First-principles data

ωB97M-V//r2SCAN+rVV10 run on bare monoclinic ZrO2(-111), reaction Zr* + 4 Hhfac(g) → Zr vacancy holding 4 H + Zr(hfac)4(g) at a top Zr atom (originally bonded to 6 O), 1.33 nm² cell (remark: r2SCAN+rVV10 missed its lab check on which materials etch) finished: overall energy of reaction per atom etched = -3.07 eV
HSE06-D3(BJ)//r2SCAN+rVV10 run on fluorinated α-Al2O3(0001), with 10.2 F per nm², reaction Al* + 3 F* + 2 Zn(C2H5)2(g) → Al vacancy + AlF(C2H5)2(g) + 2 ZnF(C2H5)(g) at a top Al atom (originally bonded to 3 F and 3 O), in a rebuilt form of the surface, 1.37 nm² cell (remark: r2SCAN+rVV10 missed its lab check on which materials etch; the starting site has a lower form; the surface has many rebuilt forms, and lower ones may exist) finished: overall energy of reaction per atom etched = 5.85 eV
r2SCAN+rVV10 run on bulk ZrF4 crystal [C2/c], etch reaction ZrF4(s) + CH3OH(g) → ZrF3(OCH3)(g) + HF(g) finished: overall energy of reaction per atom etched = 2.97 eV
ωB97M-V//r2SCAN+rVV10 run on NiCl2(10-14) surface, reaction Ni* + 2 Cl* + TMEDA(g) → Ni vacancy + NiCl2(TMEDA)(g) (TMEDA = tetramethylethylenediamine) at a top Ni atom (originally bonded to 5 Cl), 1.44 nm² cell (remark: not checked against measurements) finished: overall energy of reaction per atom etched = 0.97 eV
rev-vdW-DF2//r2SCAN+rVV10 run on GaF3(01-12) surface at its five-coordinated site, reaction Ga* + 3 F* + 2 NH3(g) → Ga vacancy + GaF3(NH3)2(g) at a top Ga atom (originally bonded to 5 F), 2.01 nm² cell (remark: not checked against measurements) finished: overall energy of reaction per atom etched = 1.31 eV
HSE06-D3(BJ)//r2SCAN+rVV10 run on LaF3(0001) surface, reaction La* + 3 F* + 3 Hacac(g) → La vacancy + La(acac)3(g) + 3 HF(g) at a top La atom (originally bonded to 9 F), 1.33 nm² cell (remark: r2SCAN+rVV10 missed its lab check on which materials etch) finished: overall energy of reaction per atom etched = 5.06 eV
r2SCAN+rVV10 run on fluorinated wurtzite ZnO(10-10), with 11.9 F per nm², reaction Zn* + 2 F* + H(Me2amd)(g) → Zn vacancy + ZnF(Me2amd)(g) + HF(g) (Me2amd = N,N'-dimethylacetamidinate) at a top Zn atom (originally bonded to 4 F and 1 O), 1.34 nm² cell (remark: this method missed its lab check on which materials etch; the surface is metastable, as it has a lower form) finished: overall energy of reaction per atom etched = 2.62 eV
HSE06-D3(BJ)//r2SCAN+rVV10 run on HfF4(100) surface, reaction Hf* + 4 F* + 3 SiI4(g) → Hf vacancy + HfFI3(g) + 3 SiFI3(g) at a top Hf atom (originally bonded to 6 F), 1.52 nm² cell (remark: r2SCAN+rVV10 missed its lab check on which materials etch) finished: overall energy of reaction per atom etched = 2.76 eV